Compound & Symmetry & Case & Theory & Remark & Result & experimental value \\
\hline
rock-salt GaN & Fm-3m & - & r2SCAN & - & BTE-calculated LTC along the a axis at 300 K using r2SCAN 10.82 W/m-K; component of the lattice thermal conductivity tensor along b at 300 K (DFT-r2SCAN, BTE) 10.82 W/m-K; c-axis κ_lat at 300 K from first-principles Boltzmann transport (r²SCAN) 10.82 W/m-K; Λ at κ_cum/κ_L = 0.5 (r2SCAN phonon BTE, 300 K) 21.2 nm; lattice contribution to the thermal conductivity at 300 K (directional average, single isotope per element, r2SCAN + BTE) 10.87 W/m-K; proportion of heat-carrying phonon scattering due to four-phonon interactions in an r2SCAN BTE calculation at 300 K 10.5 % & GaN (P63mc): thermal conductivity = 2 W/(cm K), or 200 W/(m K) (single crystal, 1e+18 carriers per cm³, in the basal plane, 298 K, n-type, laser flash), thermal conductivity = 200 W/(m K) (along c) \\
Hg2ZnTe3 & Imm2 & (100) surface & r2SCAN+rVV10 & - & E_surf 0.30 J/m2 & - \\
(01-1) SrZnVP2O8 surface & P-1, No. 2 & - & r2SCAN+U & - & ionization potential 4.54 eV & - \\
Bi2SiO5 & Cmc21 & - & r2SCAN & - & BTE-calculated LTC along the a axis at 300 K using r2SCAN 1.04 W/m-K; component of the lattice thermal conductivity tensor along b at 300 K (DFT-r2SCAN, BTE) 1.68 W/m-K; c-axis κ_lat at 300 K from first-principles Boltzmann transport (r²SCAN) 3.15 W/m-K; Λ at κ_cum/κ_L = 0.5 (r2SCAN phonon BTE, 300 K) 3.9 nm; lattice contribution to the thermal conductivity at 300 K (directional average, single isotope per element, r2SCAN + BTE) 1.96 W/m-K; proportion of heat-carrying phonon scattering due to four-phonon interactions in an r2SCAN BTE calculation at 300 K 20.5 % & - \\
SrO3 & Aea2, No. 41 & - & r2SCANh & - & calculated band gap 4.02 eV & - \\
CuPN2 & I-42d, No. 122 & - & Meep, on r2SCAN+rVV10 with the gap of HSE06 & - & wire-grid polarisation extinction ratio for 193 nm light 33.9 dB; pass-axis transmittance of the wire grid at 193 nm 22 % & - \\
SiAs4Se4 & P-3m1 & - & r2SCAN+D4 & - & calculated band gap 0.00 eV & - \\
Nd2Mn3Sb4S12 & P-1 & - & r2SCAN & 4f moments left out & net magnetization 0.00 Bohr magnetons per atom & - \\
KTlGeS3 & C2/m & - & r2SCAN+rVV10 & - & mean atomic volume 27.1 Å³ per atom & - \\
MnNiCuO4 & Imma, No. 74 & - & r2SCAN+U & - & net magnetization 0.57 Bohr magnetons per atom & - \\
GeS2 & P42/nmc, No. 137 & - & r2SCAN+D4 & - & vdW-corrected r2SCAN phonon thermal conductivity κ_ph in the direction of best heat conduction at 300 K 38.9 W/m-K & - \\
AuLa4Te3 & Cmmm, No. 65 & temperature: 300 & Boltzmann equation in PET-OMat, on a structure that the potential relaxed and DFT didn't & without scattering by electrons or spins; metallic, and in good metals electrons carry most of the heat; the lattice part leaves out scattering by electrons, so may be too high & average phonon thermal conductivity at 300 K from Boltzmann transport with an ML potential 8.16 W/m-K; highest principal lattice thermal conductivity at 300 K from the Peierls–Boltzmann equation with a machine-learned force field 8.34 W/m-K; lattice thermal conductivity along the least conductive direction at 300 K (BTE, machine-learned potential) 8.00 W/m-K; κ_L anisotropy (max/min) at 300 K from the phonon BTE with an ML potential 1.04; direction-averaged LTC in the isotopically pure limit at 300 K (MLP-based phonon BTE) 8.28 W/m-K; aa component of the lattice thermal conductivity tensor at 300 K (phonon Boltzmann equation, ML interatomic potential) 8.15 W/m-K & - \\
ordered ZnSe0.25S0.75 & R3m, No. 160 & - & r2SCAN's bands fitted to HSE06's (with spin-orbit coupling) & - & HSE06+SOC band gap of the bands used 2.60 eV & - \\
NbRuO4 & Cmmm, No. 65 & - & r2SCAN & - & average interband ε_2 from 800 to 2500 nm 5.4; ⟨σ_abs⟩/V over the 700–1350 nm band for a small sphere in H₂O 12.1 μm² per μm³; ⟨σ_abs⟩/V over the 400–700 nm band for a small sphere in H₂O 13.3 μm² per μm³ & - \\
Pt3CoO6 & Cmmm, No. 65 & transition: Néel & HSE06 fit to orders, Monte Carlo & - & antiferromagnetic ordering temperature T_N by HSE06 total-energy mapping 4 K & - \\
InZn2AgSe4 & I-42m, No. 121 & temperature: 900, bands: hse06, carriers: electrons, doping: 19 & strained cells' stresses (r2SCAN) & - & longitudinal elastic modulus (AMSET input) 85 GPa & - \\